Computed values

When Ni4SbAs3 (Cmcm) is calculated with DFT (r2SCAN), the density is 8.11 g/cm^3, the formation energy with respect to competing phases is 24 meV atom⁻¹, the atomization energy per atom is 3.99 eV atom⁻¹ and the DOS at the Fermi level is 0.46 per eV per atom.
We ran DD-r2SCANH with spin-orbit coupling on Mg2NbN3 (C2/m) and found that its theoretical electronic band gap is 1.89 eV.
We ran r2SCAN+rVV10 on the copper manganese hafnium sulfide Cu2MnHfS4 (R-3m) (remark: the magnetic order is undecided) and found that its net spin moment is 0.60 μB per atom.
When Hf2MoMn3 intermetallic (P6_3/mmc) is calculated with DFT (r2SCAN), the B0 is 119 GPa.